Calculated properties

Formula & Space group & Case & Functional & Remark & Result & experiment \\
\hline
cubic Sc$_{2}$O$_{3}$ & - & - & r2SCAN & - & r2SCAN electronic dielectric constant 4.26 & electronic permittivity 3.96 (square of refractive index) \\
KAl$_{2}$GeAs & P$\bar{3}$m1, no. 164 & (0001) face & r²SCAN+rVV10 & may be polar & surface energy σ 0.84 J/m^2 & - \\
ZrTiN2 & I41/amd & (001) surface & r2SCAN & - & surface energy σ 1.48 J/m^2 & - \\
CsK$_{8}$Br & R3m, no. 160 & - & PBEsol & - & ρ(300 K) for 8 nm × 8 nm wire 23.1 μΩ cm & - \\
Rh$_{2}$Te & I4/mmm, no. 139 & - & r2SCAN & - & K$_{0}$ 170 GPa & - \\
Sr$_{2}$LaNb$_{4}$SbO$_{8}$ & P2$_{1}$/m, no. 11 & temperature: 300 & r2SCAN & - & lattice thermal conductivity κ$_{L}$ in the c direction at room temperature from the phonon BTE with the r2SCAN functional 1.56 W/(m·K) & - \\
YScH2O2 & P-4m2 & temperature: 300 & Boltzmann equation in r²SCAN & - & r2SCAN direction-averaged lattice thermal conductivity κ$_{L}$ at room temperature 11.1 W/(m·K); r2SCAN BTE phonon thermal conductivity κ$_{ph}$ in the direction of poorest heat conduction at room temperature 9.60 W/(m·K); anisotropy factor κ$_{lat}$(max)/κ$_{lat}$(min) at room temperature from the BTE with the r2SCAN meta-GGA 1.23; ⟨Γ/ω⟩ (phonon BTE, r2SCAN, 300 K) 2.60 %; proportion of κ$_{L}$ due to wave-like phonon tunnelling at room temperature (Boltzmann equation, r2SCAN) 2.32 % & - \\
La$_{8}$Sn$_{4}$O$_{3}$ & P4mm, no. 99 & - & r2SCAN & the magnetic order is undecided & maximum magnetic moment on an individual atom 0.07 μ_B; saturation magnetization 0.03 T; absolute DOS spin polarization at E$_{F}$ 22 % & - \\